Calculated properties

Crystal & Space group & System & Functional & Largest shift of a host atom [Å] \\
\hline
H$_3$CuZnO$_3$Cl & P2$_1$/m, monoclinic & neutral H$_\text{i}$, cell size N$_{atoms}$ = 36 & DFT-r2SCAN & 2.235 \\
Y$_5$Ru$_4$Ga & P4/mmm, tetragonal & neutral V$_\text{Y}$ (14-fold site), cell size N$_{atoms}$ = 40 & DFT-r2SCAN & 2.936 \\
BaSrAl4O8 & P-31m & neutral Ba interstitial, 42-atom cell & DFT-HSE06 & 3.042 \\
ScZnGa5 & P4/mmm & neutral B interstitial, 28-atom cell & DFT-r2SCAN & 1.054 \\
ordered GeS$_{0.5}$Te$_{0.5}$ & R3m, rhombohedral & neutral Ge$_\text{i}$, cell size N$_{atoms}$ = 28 & DFT-PBEsol & 0.863 \\
Zr$_2$ZnSi & Amm2, orthorhombic & neutral V$_\text{Si}$, cell size N$_{atoms}$ = 28 & DFT-r2SCAN & 0.100 \\
ordered Sn$_{0.0625}$Ge$_{0.9375}$ & Cm, monoclinic & neutral Li$_\text{i}$, cell size N$_{atoms}$ = 48 & DFT-r2SCAN & 0.073 \\
GaAl6As7 & I-4m2 & neutral Li interstitial, 28-atom cell & DFT-r2SCAN & 0.090 \\